Computed values

With HSE06 on r²SCAN+rVV10 geometries, we obtain for a freestanding Hf0.5Zr0.5O2 membrane with (001) faces and 6 cation layers, derived from the tetragonal P42/nmc polymorph (indices in the a, b, c = 3.6, 3.6, 5.2 Å setting, Hf/Zr alternating plane by plane, after adsorption of 4 H2O per side per 26 Å² cell) (remark: not checked against measurements; it may have no barrier to the lower form; some molecules are loosely bound and turn easily; sensitive to the arrangement of H; only metastable) a magnitude of the difference between its faces' vacuum levels of 0.08 eV.